First-principles data

PBE run on La2Ti2O7 (Cmc21), -2.25% biaxial strain in the (001) plane finished: harmonic mean of the directional hole effective masses = 2.961 mₑ, total energy per atom referenced to zero strain = 8.525 meV per atom, mean in-plane normal stress in the tension-positive convention = -4.634 GPa
BLYP run on La2AuZn (#123) finished: formation energy from the elements = -0.59 eV atom⁻¹
PET-OMat-S (machine-learned potential) run on MnTe (manganese telluride) (#36), uniaxial strain ε = +1.5% along [010] (remark: doubtful) finished: total energy per atom referenced to zero strain = 0.717 meV per atom, uniaxial stress (+ tensile, − compressive) = 0.439 GPa
PBEsol run on half-Heusler TiCoAs, +3% shear, axes [001] and [110] (remark: without LO-TO splitting) finished: highest phonon wavenumber at q = 0 (without LO–TO splitting) = 301 cm-1